Calculated properties

formula, space group, theory, elastic Debye temperature [K]
tetragonal Rb2SO2F4, I4/mmm, DFT-HSE06, 205.2
tetragonal Zn2ScSn, P4/mmm, SOGGA, 369.0
tetragonal MgCd2Zn2Te5, I-4m2, DFT-PBEsol, 184.3
tetragonal CaMg2NBi, P4/mmm, DFT-r2SCAN, 397.6
orthorhombic Ba2Y2O5, Ima2, MACE-MPA-0 (machine-learned potential), 337.2
monoclinic RbKAgAs, P21/m, PET-MAD-S 1.6 (machine-learned potential), 176.8
SrLuAgS3, Cmcm, PET-OMAD-S (machine-learned potential), 221.2
monoclinic Rb2H2Se, C2/c, DFT (LDA), 150.7
tetragonal K2AlGaTe4, I-42m, DFT-PBEsol, 178.0
monoclinic Pb2SiGe3, Cm, DFT-HSE06, 249.0
orthorhombic HfSi, Cmcm, PET-OMAD-S (machine-learned potential), 361.1
triclinic Ba2Sr2Ti2Te3Se5, P1, DFT-PBEsol, 157.1